Calculated properties

Compound; Symmetry; Theory; Colour CIELAB (L*); Colour CIELAB (a*); Colour CIELAB (b*); Colour CIELAB (C*)
tetragonal TiNiRhSn; I-4m2; r2SCAN meta-GGA; 76; 0.00; -1; 1
Ti4Co5In; P4/mmm; r2SCAN meta-GGA; 76; 1; -4; 4
tetragonal La2Rh2Sn; P4/mbm; r2SCAN meta-GGA; 76; 2; -1; 3
LaYZn2Ga2; P3m1; r2SCAN meta-GGA; 78; 1; 4; 4
YFeBN; P4/nmm; r2SCAN meta-GGA; 68; 0.00; -3; 3
rhombohedral Ba2Pd6AlAs; R-3m; r2SCAN meta-GGA; 76; 0.00; 0.00; 1
HfCuAs2; P4/nmm; r2SCAN meta-GGA; 77; 2; 4; 4
hexagonal ordered Ti2In0.5Al0.5C; P-6m2; r2SCAN meta-GGA; 75; -1; 2; 3
monoclinic HfMoAs4; Cm; r2SCAN meta-GGA; 76; 1; 1; 1
orthorhombic Tb3Cu4Ge4; Immm; r2SCAN meta-GGA; 73; 4; -2; 4
WCuAl2; Cmmm; r2SCAN meta-GGA; 75; -2; 1; 3
monoclinic Y2WMoC3; Cm; r2SCAN meta-GGA; 70; 3; 1; 3